DFT results

RbAuO (I4/mmm) was studied in r2SCAN, where its elastic modulus C44 equals 7.43 GPa, its VRH Poisson's ratio equals 0.315, its longitudinal sound velocity vl (polycrystalline) equals 2.639 km/s, its isotropic aggregate VS equals 1.371 km/s and its Debye temperature (elastic) equals 158.1 K.
Within PBEsol+DMFT, MnSe₆Ti₂ (C2/m) is found to have a largest paramagnetic-state d-shell local moment at long times of 3.103 Bohr magnetons and a maximum instantaneous local moment of a d shell of 3.345 Bohr magnetons.